Simulation summary

Compound, Case, Theory, Remark, Result
reaction Ni(tmeda)Cl2* → NiCl2* + tmeda* on Al-terminated Ni2Al3(10-11), tmeda: tetramethylethylenediamine, rev-vdW-DF2, this method puts whole depositions too far uphill, ΔE_rxn (species adsorbed separately) -0.17 eV
MoCl4* + SiH3* → MoCl3* + SiH3Cl* on the Mo/Si-terminated tetragonal MoSi2(110) surface, -, RPBE//rev-vdW-DF2, this method puts whole depositions too far uphill, ΔE_rxn (species adsorbed separately) 0.38 eV
CH3OH* + F* → CH3O* + HF* on Ru(0001) predosed to 11.8 F per nm², 1.02 nm² cell, r2SCAN+rVV10//rev-vdW-DF2, not checked against measurements; an adsorbed state may be short-lived, ΔE_rxn (species adsorbed separately) -0.55 eV
β-Ga2O3(010) with a hydroxyl coverage of 5.8 terminal plus 5.8 bridging OH per nm², "reaction O-H* + SiH3(NiPr2) → O-SiH3* + HNiPr2 (first ligand exchange), 1.37 nm² cell", RPBE//r2SCAN+rVV10, not checked against measurements; other bonds change too, "net energy change from isolated reactants to isolated products -0.43 eV; energy of the adsorbed products relative to the separated reactants, prior to desorption -0.13 eV; gaseous product desorption energy -0.30 eV"
Ta(CH3)3(NH2)Cl2(ads) → Ta(CH3)3(NH)Cl2(ads) + H(ads) on ε-TaN(10-11) (N termination), -, optB88-vdW//rev-vdW-DF2, this method puts whole depositions too far uphill; a bond is so stretched that an adsorbate may be little more than its pieces; a pose with a barely broken bond is lower, ΔE_rxn (species adsorbed separately) -1.21 eV
the reaction CH2C(O)CHCO* → CHC(O)CHCO* + H* on Rh(100), -, RPBE//rev-vdW-DF2, not checked against measurements, ΔE_rxn (species adsorbed separately) 0.35 eV
the reaction CH3CHCH2* → CH3CHCH* + H* on Al/Cu-terminated η2-CuAl(001) (axes b < c < a), -, optB88-vdW//rev-vdW-DF2, not checked against measurements, ΔE_rxn (species adsorbed separately) 0.69 eV
N2H4(ad) → NH2NH(ad) + H(ad) on EtCp/Ir(111) (EtCp precoverage 1.9 × 10¹⁴ cm⁻²), 1.61 nm² cell, RPBE//rev-vdW-DF2, not checked against measurements, ΔE_rxn (species adsorbed separately) -0.25 eV
amorphous hydrogenated silicon carbonitride (a-SiCN:H) containing 21 at.% hydrogen (Si46N32C26H28 model), "reaction Si-H + HBr → Si-Br + H2 of one molecule with one Si-H bond, at one 1.49 Å bond picked as typical, with the attacked Si bonded to 1 H, 1 N and 2 C, and the leaving H to 1 Si", rev-vdW-DF2 on r2SCAN+rVV10 geometries, the same calculation in r2SCAN+rVV10 missed its lab check on reaction energies; the glass is a bond-switching model; this glass's gap and easiest reactions may be those of defects, overall reaction energy from the separated molecule and glass to the reacted glass and gaseous by-product (negative if exothermic) -0.59 eV
"OH-terminated α-cristobalite SiO2(101), 4.9 single SiOH/nm²", "reaction O-H* + Ni(iPr-amd)2 → O-Ni(iPr-amd)* + HiPr-amd (first ligand exchange; iPr-amd = N,N'-diisopropylacetamidinato), 1.63 nm² cell", ωB97M-V//r2SCAN+rVV10, not checked against measurements; the path was followed in a higher electronic state, "ΔE_rxn from the separated reactants to the adsorbed products, prior to desorption -1.91 eV; product desorption energy 1.50 eV"
surface reaction SiH2I(a) → SiH2(a) + I(a) on the Si termination of HfSi(210) (unit cell axes b < c < a), -, RPBE//rev-vdW-DF2, not checked against measurements, ΔE_rxn (species adsorbed separately) -0.30 eV
"hydroxylated wurtzite ZnO(0001), with 5.6 bridging OH per nm²", "reaction OH* + H2S → SH* + H2O (surface group's replacement), 1.08 nm² cell", HSE06-D3(BJ)//r2SCAN+rVV10, not checked against measurements; the polar slab has an unscreened field; the product isn't quite the equation's, "ΔE_rxn from the separated reactants to the adsorbed products, prior to desorption -1.99 eV"